formula; symmetry; functional; computed bandgap [eV]
Y2CoSi2 (yttrium cobalt silicide); C2/m; HSE12; 0.00